compound	symmetry	system	theory	remark	axial hyperfine parameter b of ⁹¹Zr (defined by A∥ = a + 2b) [MHz]
monoclinic zirconium oxide	P2_1/c	oxygen–zirconium divacancy (Vac_O–Vac_Zr), charge -1, spin 1/2, on the O site with 3 Zr at a mean 2.09 Å, about C1 symmetry, nucleus: Zr with 7 O at 2.04 to 2.28 Å, 4.55 Å from the atom with the most spin	DD-PBE0 on HSE06 geometries	this charge is never the stable one; the isotropic part lacks core polarization	-0.34